DFT results

r2SCAN meta-GGA gives self-trapped holes (a peroxide at charge +2) in amorphous InGaZnO4 (on atoms within a few Å of an O site at the top of the valence band, originally bonded to Ga at 1.79 Å, Zn at 1.90 Å, Zn at 2.05 Å) (remark: a learned potential made the glass; not checked against measurements, and a related check on crystals missed; a single hole may be bound too weakly; one site in one model; the holes would rather be in the valence band) a (+2/+1) thermodynamic transition level below the conduction band edge of 1.56 eV, a donor ionization energy (+1/0) of 1.33 eV, a (+2/+1) thermodynamic transition level above the valence band edge of -0.31 eV and a (+1/0) thermodynamic transition level above the valence band edge of -0.07 eV.